[ωB97M-V//r2SCAN+rVV10] CuBr bulk phase [F-43m], etch reaction CuBr(s) + 2 CO(g) → CuBr(CO)2(g) (remark: only r2SCAN+rVV10 has a lab check's verdict): overall reaction energy, normalized per atom removed = 0.57 eV
[optB86b-vdW on r2SCAN geometries] TaN [P-62m], Mo migration by the interstitial mechanism (remark: not checked against measurements; may not be converged with the cell's size; a lower path may be missing): formation energy of the highest transition state for Mo migration, referenced to bulk Mo = 11.11 eV